First-principles data

orthorhombic SmFeC2 [Amm2, #38] / r²SCAN / energy above the hull (EAH) 5 meV atom⁻¹
FeMn$_{3}$Nb$_{2}$ [C2] / r²SCAN / energy above the hull (EAH) 44 meV atom⁻¹
O$_{12}$Ru$_{2}$Y$_{5}$ [C2/m] / r²SCAN / energy above the hull (EAH) 0.0 meV atom⁻¹
I$_{2}$PuS$_{2}$ [C2/m] / r2SCAN+rVV10 / energy above the hull (EAH) 1 meV atom⁻¹